Simulation summary

Al5AgNi4 in No. 123 by r2SCAN => V/N 12.6 Å³/atom
C16H12Cd3N2O16 in No. 2 by r²SCAN+rVV10 shifted to the HSE06 gap => threshold energy for direct absorption of 1 per micrometer 4.14 eV, calculated offset of the absorption onset above the band gap 0.08 eV, threshold energy for direct absorption of 10 per micrometer 4.79 eV, direct absorption coefficient at 589 nm 0.00 per μm, theoretical maximum power conversion efficiency of a 0.5 μm thick solar cell from direct absorption 0.0 %